rhombohedral ZrSiC2 in R3m was studied in PBEsol, where its ΔH_f equals -0.03 eV per atom. Within PBEsol, tetragonal Ti5ZnGe2 in I4/mmm is found to have a ΔH_f of -0.32 eV per atom.